DFT results

Within PBEsol, orthorhombic Ti2TaMoCo12 [Fmm2, orthorhombic] (at 2.5 gigapascals) is found to have a volume of 11.2 Å³ per atom.
Within PBEsol, orthorhombic Mg5HgSTe5 [Pmm2, orthorhombic] (lattice parameters set to Cd5HgSTe5 values) is found to have a harmonic mean of the directional hole effective masses of 0.415 m_e.
trigonal Ti2CoPd2Si4 [P-3m1, trigonal] (-0.8% uniaxial deformation along [11-20]) was studied in PBEsol, where its volume equals 15.2 Å³ per atom.
ilmenite cadmium metastannate [R-3, rhombohedral] (+2.4% uniaxial deformation along [1-100]) was studied in OFR2, where its calculated band gap equals 1.17 eV. Measurements on unstrained CdSnO3 (ilmenite, R-3) find a band gap of 3.07 eV.
Within MACE-MPA-0 (machine-learned potential), orthorhombic Lu3Al7 [Cmmm, orthorhombic] is found to have a lowest zone-centre optic mode frequency (negative when imaginary) of 40.10 cm-1.
monoclinic TaNb5C3Te6 [Cm, monoclinic] (lattice parameters set to TaNb5C3Se6 values) was studied in r2SCAN+D3(BJ), where its density of electronic states g(E) within roughly 0.4 eV on either side of the Fermi level equals 0.275 states/eV per atom and its isotropic Poisson ratio (VRH) equals 0.287.
orthorhombic HfZrTi2Nb4Ge4 [Amm2, orthorhombic] (at 8 gigapascals) was studied in vdW-DF2, where its density of electronic states g(E) within roughly 0.4 eV on either side of the Fermi level equals 0.531 states/eV per atom.
tetragonal Sc2PdGa2 [P4/mbm, tetragonal] was studied in HISS, where its C33 equals 157.1 GPa, its C44 equals 76.92 GPa and its isotropic Poisson ratio (VRH) equals 0.270.
Within PBEsol, tetragonal TiTa4Fe5 [P4/mmm, tetragonal] (+1.2% (001) biaxial strain) (remark: doubtful) is found to have a net magnetic moment μ of 0.35 Bohr magnetons per atom.
Within MACE-MPA-0 (machine-learned potential), Ce2CuRh5B2 [I4/mmm] is found to have a C44 of 29.30 GPa, an isotropic Poisson ratio (VRH) of 0.374, a longitudinal sound velocity v_l (polycrystalline) of 4.945 km s⁻¹, a polycrystalline shear wave velocity of 2.221 km s⁻¹ and a Debye temperature (elastic) of 302.4 K.
cubic yttrium(III) selenide [Ia-3, cubic] was studied in HSE06, where its calculated band gap equals 2.72 eV.
Within vdW-DF-C09, rhombohedral LaPd4Al3 [R-3m, rhombohedral] is found to have a density of electronic states g(E) within roughly 0.2 eV on either side of the Fermi level of 0.516 states/eV per atom.
Within PBEsol, CoNiRu6 [Cmmm] is found to have a calculated band gap of 0.00 eV.
tetragonal Pd4Co5 [I4/mmm, tetragonal] (magnetic ordering: ferromagnetic) was studied in r2SCAN, where its E_form equals -0.01 eV per atom.
orthorhombic Fr3CsBrCl3 [Amm2, orthorhombic] was studied in PBEsol, where its effective mass of electrons equals 0.35 m_e.
cubic AuBiF6 [Fm-3m, cubic] was studied in PBEsol, where its calculated band gap equals 0.00 eV.
tetragonal K2GeBr4 [I4/mmm, tetragonal] was studied in HSE06, where its effective mass of electrons equals 0.20 m_e.
monoclinic TiVRh [P2/c, monoclinic] was studied in TM, where its density of electronic states g(E) within roughly 0.4 eV on either side of the Fermi level equals 1.030 states/eV per atom.
rhombohedral lead zirconate [R-3, rhombohedral] (+1% uniaxial deformation along [0001]) was studied in WC, where its calculated E_g (direct) equals 3.529 eV.
tetragonal bismuth oxytelluride [I4/mmm, tetragonal] was studied in LDA, where its volume equals 19.5 Å³ per atom.
Within PET-OMat-S (machine-learned potential), hexagonal LaYNi4Ga2 [P-6m2, hexagonal] is found to have a K_0 of 87 GPa.
Within PET-MAD-S 1.6 (machine-learned potential), rhombohedral HfZn3Ga3 [R-3m, rhombohedral] (-0.5% (0001) biaxial strain) is found to have a volume of 17.7 Å³ per atom.
triclinic C4H9NO2Se [P-1, triclinic] (-0.5% uniaxial deformation along [010]) was studied in rVV10 (remark: doubtful), where its effective mass of electrons equals 2.20 m_e.
Within HSE06, monoclinic sodium hydrogen selenide [P21/m, monoclinic] (+2.25% shear deformation between [001] and [010]) is found to have a calculated E_g (direct) of 3.477 eV, a harmonic mean of the directional hole effective masses of 0.699 m_e, a ΔE vs. the undeformed cell of 0.182 meV per atom and a shear stress σ_s of 0.133 GPa.
orthorhombic Cd4MgHgSe4Te2 [Pmm2, orthorhombic] was studied in HSE06, where its calculated E_g (direct) equals 1.123 eV.
In2HfSiO7 [Cm] (+0.8% uniaxial strain along [001]) was studied in r2SCAN, where its volume equals 13.6 Å³ per atom.
Within PBEsol, tetragonal Cs2RbFeF6 [I4/m, tetragonal] (nonmagnetic calculation) (remark: doubtful) is found to have a relative energy vs. the run started from ferromagnetic order of 1344 meV per Fe atom.
monoclinic Sn2MnSe3S3 [Cm, monoclinic] (+1% (001) biaxial strain) was studied in LDA, where its net magnetic moment μ equals 0.33 Bohr magnetons per atom.
Within PBEsol, trigonal Fe2Ni [P-3m1, trigonal] (-2% (11-20) biaxial strain) is found to have an out-of-plane strain normal to (11-20) of 1.173 %.
Within N12, tetragonal WMnFeGa [P-42m, tetragonal] is found to have an E_form of -0.22 eV per atom.
Within HSE06, monoclinic Sc4SbTe4 [C2/m, monoclinic] (uniaxially strained by +2% along [001], zero transverse strain) is found to have a calculated band gap of 0.00 eV.
Within r2SCAN, orthorhombic Ca2PN3 [Cmce, orthorhombic] is found to have a volume of 12.6 Å³ per atom.